Simulation summary

Q: What does r²SCAN give for Mo2AlC MAX phase (P6_3/mmc)?
A: The volume is 13 Å³/atom.

Q: What does r²SCAN give for monoclinic Th2Mn2C3 (C2/m)?
A: The volume is 15 Å³/atom.

Q: What does r²SCAN give for ZnNb3S6 (P6322)?
A: The volume is 18 Å³/atom.

Task: estimate the linear response in r2SCAN result for δ-dinickel silicide.
Answer: r2SCAN electron-phonon coupling constant λ including any spin-orbit correction 0.32

Task: estimate the r2SCAN+rVV10 result for tetragonal MgHg3S4 (I-42m).
Answer: G-modulus 15 GPa and elastic modulus (E) 40 GPa

Task: estimate the r²SCAN result for orthorhombic La3IrSn (Pnma).
Answer: width of the energy window where the principal components of Re ε differ in sign 0.00 eV, C* 3, lightness in CIE L*a*b* colour space 75, a* 1, b* 3 and minimum plasma frequency over polarization directions 2.11 eV

Q: What does HSE give for CaGaGeH (P3m1)?
A: The smallest vertical energy difference, up to 5 eV, between the electron band and the next band near the conduction band edge in HSE06 is 0.85 eV.

Task: estimate the r2SCAN+rVV10 result for the (10-14) surface of Al2SeS (P3m1) (remark: perhaps lowered by a distortion).
Answer: surface energy σ 0.2 J m⁻²

Q: What does r2SCAN+rVV10 give for Bi2CuO4 (P4/ncc)?
A: The G-modulus is 29 GPa and the elastic modulus (E) is 76 GPa.

Q: What does r2SCAN, with a whole hole give for orthorhombic Sm3GaO6 (Cmc2_1) (element: O, hole: whole)?
A: The energy of the first inflection in the oxygen K-edge XANES in the full core-hole (FCH) approximation is 531.7 eV, the energy of the first absorption maximum at the oxygen K edge in the full-core-hole (FCH) approximation is 532.3 eV, the cross-section σ at the first oxygen K-edge NEXAFS peak with a full 1s hole is 0.871 Mb and the energy of the strongest O K-edge peak (full core hole) is 536.8 eV.

Task: estimate the r²SCAN result for orthorhombic Ni7Cu5 (Pmm2).
Answer: ρ_calc 9.30 g/cc, formation energy with respect to competing phases 39 meV per atom, crystal binding energy relative to isolated atoms 4.28 eV/atom and DOS(E_F) 0.81 per eV per atom

Task: estimate the HSE result for OsSbTe (P21/c).
Answer: computed minimum direct band gap 1.79 eV

Q: What does HSE give for orthorhombic BeB2C2 (Pmmn)?
A: The computed minimum direct band gap is 1.65 eV.

Task: estimate the r²SCAN result for Pr2Co15Ga2 (R-3m).
Answer: volume 13 Å³/atom

Task: estimate the r²SCAN result for orthorhombic KCuZrS3 (Cmcm).
Answer: bulk elastic modulus 44 GPa

Q: What does r2SCAN+rVV10 give for orthorhombic Sr3ThSe7 (Imm2)?
A: The magnetic moment is 0.0 Bohr magnetons per atom.